Q: What does WC give for cubic NiO (space group Fm$\bar{3}$m)?
A: The magnetic moment is 0.84 μB per atom.

Task: estimate the RPBE result for MnSe (space group P63/mmc) (+3.6% biaxial strain in the (11-20) plane, other dimensions held) (remark: not the ground state).
Answer: magnetic moment 2.12 μB per atom

Q: What does PBEsol give for HfCr3N4 (space group Pm-3m) (remark: not the ground state)?
A: The magnetic moment is 1.01 μB per atom.

Task: estimate the PBE+U result for tetragonal Mn$_{2}$SeO$_{6}$ (space group P4$_{2}$/mnm).
Answer: magnetic moment 0.89 μB per atom

Task: estimate the r2SCAN result for Sr2TiCrO6 (space group P4/mmm).
Answer: magnetic moment 0.20 μB per atom

Q: What does PBEsol give for ErRh3C (space group Pm-3m) (remark: doubtful: the run may have ended in a false, metastable or unconverged electronic or spin state)?
A: The magnetic moment is 0.56 μB per atom.

Q: What does PBEsol give for orthorhombic GdPd (space group Cmcm) (-1% [010] uniaxial strain)?
A: The magnetic moment is 3.59 μB per atom.

Q: What does r2SCAN give for monoclinic V$_{3}$Mn$_{3}$Sn$_{2}$ (space group Pm) (at 2.5 GPa) (remark: doubtful)?
A: The magnetic moment is 0.79 μB per atom.